According to BEEF-vdW, on RPBE's structures, the (100) face of Co2Ge3Te (No. 14) (slab: large) has a ΔE_ads of H* (DFT, BEEF-vdW) of -0.02 eV, a ΔE_ads of S* (DFT, BEEF-vdW) of -0.09 eV and a hydrogen adsorption energy minus sulfur adsorption energy with the BEEF-vdW functional of 0.07 eV.

According to r2SCAN+rVV10, BaB2Se6 (No. 64) has a theoretical density of 4.70 g/cm^3, an energy above the convex hull of competing phases of 6 meV atom⁻¹ and an E_coh of 4.13 eV/atom.